{"compound": "In₂CS", "space_group": "P3m1, #156", "method": "GGA-PBEsol", "unit cell dimension a [Å]": 3.783, "lattice parameter c [Å]": 6.607, "calculated density [g/cm³]": 5.550, "mean distance to the closest neighbouring atom [Å]": 2.266, "smallest interatomic separation [Å]": 2.148}
{"compound": "4H-Ag", "space_group": "P63/mmc", "system": "Au substituting for Ag (site 2 of 2), 2.78% Au", "method": "GGA-PBEsol", "unit cell dimension a [Å]": 2.868, "lattice parameter c [Å]": 9.361, "average distance from the dopant site to its 12 nearest neighbors [Å]": 2.870, "atomic volume change ΔΩ/Ω_0 [%]": 0.015}
{"compound": "BiSbSeTe₂", "space_group": "P2/m, #10", "method": "r2SCAN+D3(BJ)", "unit cell dimension a [Å]": 7.369, "unit cell dimension b [Å]": 4.246, "lattice parameter c [Å]": 10.50, "lattice angle β of the conventional cell [deg]": 103.5}
{"compound": "InAlSc₆N₈", "space_group": "P2/m, #10", "method": "GGA-PBE", "unit cell dimension a [Å]": 5.528, "unit cell dimension b [Å]": 3.190, "lattice parameter c [Å]": 10.48}
{"compound": "Hf₂GeSiO₈", "space_group": "C2, #5", "system": "niobium substitutional on hafnium (Nb_Hf) (site 2 of 2), 1 of 4 replaced", "method": "r²SCAN", "unit cell dimension a [Å]": 6.767, "unit cell dimension b [Å]": 10.36, "lattice parameter c [Å]": 4.785, "average distance from the dopant site to its 8 nearest neighbors [Å]": 2.173, "atomic volume change ΔΩ/Ω_0 [%]": -0.590}
{"compound": "WSiC₂", "space_group": "P3m1, #156", "method": "r²SCAN", "unit cell dimension a [Å]": 3.096, "lattice parameter c [Å]": 16.68}
{"compound": "Si₃Ge₂Sn", "space_group": "Cm, #8", "method": "r²SCAN", "unit cell dimension a [Å]": 17.60, "unit cell dimension b [Å]": 4.029, "lattice parameter c [Å]": 8.066, "calculated density [g/cm³]": 4.157, "mean distance to the closest neighbouring atom [Å]": 2.424, "lattice angle β of the conventional cell [deg]": 103.5}
{"compound": "VTaC2", "space_group": "R-3m", "method": "GGA-PBE", "unit cell dimension a [Å]": 3.078, "lattice parameter c [Å]": 14.88}
{"compound": "RhLiF₆", "space_group": "R3̄, #148", "system": "molybdenum substitutional on rhodium (Mo_Rh), 1 of 4 replaced", "method": "GGA-PBE", "unit cell dimension a [Å]": 5.222, "lattice parameter c [Å]": 13.62, "average distance from the dopant site to its 6 nearest neighbors [Å]": 1.851, "atomic volume change ΔΩ/Ω_0 [%]": 1.135}
{"compound": "NiCoGeSi", "space_group": "P2₁, #4", "method": "GGA-PBE", "unit cell dimension a [Å]": 4.576, "unit cell dimension b [Å]": 4.554, "lattice parameter c [Å]": 4.585, "calculated density [g/cm³]": 7.591, "mean distance to the closest neighbouring atom [Å]": 2.369, "lattice angle β of the conventional cell [deg]": 90.51}
{"compound": "CuAu-type GaInP₂", "method": "GGA-PBEsol", "unit cell dimension a [Å]": 3.988, "lattice parameter c [Å]": 5.692, "calculated density [g/cm³]": 4.522, "mean distance to the closest neighbouring atom [Å]": 2.417, "mean separation ⟨d⟩ between phosphorus and its 4 closest neighbors [Å]": 2.451}
{"compound": "Ga₂In₃P₃As₂", "space_group": "Cm, #8", "system": "lead substitutional on indium (Pb_In) (site 2 of 3), 1 of 9 replaced", "method": "GGA-PBE", "unit cell dimension a [Å]": 7.256, "unit cell dimension b [Å]": 4.188, "lattice parameter c [Å]": 17.16, "average distance from the dopant site to its 4 nearest neighbors [Å]": 2.719, "atomic volume change ΔΩ/Ω_0 [%]": 1.862}
{"compound": "HgCdSTe", "space_group": "R3m, #160", "system": "phosphorus substitutional on sulfur (P_S), 1 of 7 replaced", "method": "GGA-PBE", "unit cell dimension a [Å]": 4.423, "lattice parameter c [Å]": 22.11, "average distance from the dopant site to its 4 nearest neighbors [Å]": 2.509, "atomic volume change ΔΩ/Ω_0 [%]": -0.623}
{"compound": "BN", "space_group": "P3m1", "system": "under +1% of biaxial strain in the (0001) plane", "method": "rev-vdW-DF2", "unit cell dimension a [Å]": 2.536, "lattice parameter c [Å]": 6.478}
{"compound": "thortveitite-type Mg2As2O7", "space_group": "C2/m", "system": "Bi substituting for As, 1 in 6", "method": "GGA-PBE", "unit cell dimension a [Å]": 6.698, "unit cell dimension b [Å]": 8.696, "lattice parameter c [Å]": 4.992, "average distance from the dopant site to its 4 nearest neighbors [Å]": 2.010, "atomic volume change ΔΩ/Ω_0 [%]": 4.230}
{"compound": "Cr3C2", "space_group": "Pnma", "system": "P substituting for C (7-fold site), 12.5% P", "method": "GGA-PBE", "unit cell dimension a [Å]": 5.679, "unit cell dimension b [Å]": 2.778, "lattice parameter c [Å]": 11.61, "average distance from the dopant site to its 7 nearest neighbors [Å]": 2.277, "atomic volume change ΔΩ/Ω_0 [%]": 4.573}